First-principles data

crystal; space group; observed; method; energy above hull [meV/atom]; cohesive energy [eV/atom]; density [g/cm³]; formation energy with spin-orbit coupling [eV/atom]
TeSeO₄; Pmmn, orthorhombic; TeSeO4 (Cc): density 4.927 g/cm³ (X-ray diffraction); r2SCAN+rVV10; 94; 3.62; 4.84; -0.845